formula, space group, theory, result
Ca4YPt5, P4/mmm, r2SCAN, closest Y–Pt contact distance 2.95 Å; closest Ca–Pt contact distance 2.98 Å
LiCeOSe, P4/nmm, r2SCAN, closest Ce–O contact distance 2.35 Å; closest Li–Se contact distance 2.55 Å